Computed values

## gaseous Ta(NEt2), name: (diethylamido)tantalum
PBE0-D3(BJ)//ωB97X-D3(BJ) results
E$_{el}$(quintet) − E$_{el}$(triplet): 0.15 eV

## gaseous RhOF, name: fluorooxorhodium
r²SCAN-D4//ωB97X-D3(BJ) results
E$_{el}$(quintet) − E$_{el}$(triplet): 0.11 eV